Computed values

DFT-r2SCAN gives an In atom (neighbours O at 2.05, 2.09, 2.14, 2.15 and 2.28 Å; nearest metal Zn at 2.83 Å; 4.32 Å from the defect) at an O vacancy (charge +1; the missing O was bonded to 1 In, 1 Ga and 1 Zn; nearest metals In at 2.0 Å, Zn at 2.0 Å, Ga at 2.6 Å, Ga at 3.2 Å and In at 3.8 Å) in a-InGaZnO$_4$ model prepared by cooling at 3 K/ps (remark: not checked against measurements; a learned potential made the glass; it may ionize in a larger cell; this method's Ga and In couplings were 30 to 70% too small in two measured radicals; the isotropic part lacks core polarization; this form is never the stable one in HSE06) a ¹¹⁵In isotropic hyperfine coupling constant of 116 MHz, a ¹¹⁵In HFCC (smallest-magnitude principal component) of 114 MHz, a second-strongest principal hyperfine coupling to the indium-115 nucleus of 114 MHz and a ¹¹⁵In HFCC (largest-magnitude principal component) of 120 MHz.